compound; space group; system; method; remark; result
Sn4Pt3La2Mg; C222, no. 21; tin-site bismuth (Bi_Sn) (site 3 of 3), 1 in 12; BEEF-vdW; -; density of states within about 0.4 eV of the Fermi level 0.406 states/eV per atom
CsCNSe; Pnma; (100) surface, 4.0 Å film; HSE06; -; calculated band gap 4.78 eV
Bi9La2Sr; P4/mmm, no. 123; neutral lanthanum interstitial (La_i), 24-atom cell; LDA; doubtful; density of states within about 0.4 eV of the Fermi level 0.495 states/eV per atom
alpha-MoB2; -; boron-site nitrogen (N_B), 12.5% N; PBEsol+DMFT; -; "largest lasting moment of a d shell in the paramagnet 0.112 μB; largest instantaneous moment of a d shell 1.745 μB"
BiIn2RuO8; Cmmm, no. 65; neutral ruthenium-on-indium antisite defect (Ru_In), 24-atom cell; r2SCAN; -; "mean outward shift of the defect site's first shell of neighbours -0.163 Å; largest shift of a host atom 0.195 Å"
Ge2BiSb3Se8; Pm; -; rev-vdW-DF2; -; energy of mixing from GeBi2Se4 and GeSb2Se4 in the R3m structure 0.555 meV/atom
pyrochlore Ta2Pb2O7; -; -; vdW-DF2; -; calculated band gap 1.64 eV
Mo2W3Nb3; R-3m, no. 166; neutral molybdenum vacancy defect (Vac_Mo), 32-atom cell, from the pure elements; PET-OMAD-S (machine-learned potential); -; formation energy 3.65 eV
Ag5Al4; I4/mmm; (110) surface, 12.3 Å film; vdW-DF-cx; -; calculated band gap 0.00 eV
Sn3Y4La2O2(101) surface; I4/mmm, no. 139; 13.7 Å film; HISS; -; work function 2.68 eV
In2Sc3Y3N8; P2/m, no. 10; neutral indium vacancy defect (Vac_In) (site 2 of 2), 32-atom cell; PBEsol; doubtful: the moment doesn't fit the electron count, so bands are partly filled on this k-mesh; "calculated widest gap near the Fermi level 0.589 eV; calculated gap between filled and empty levels 0.000 eV"
CsSbF4; C2; (100) surface, 11.3 Å film; HSE03; -; ionization energy 7.42 eV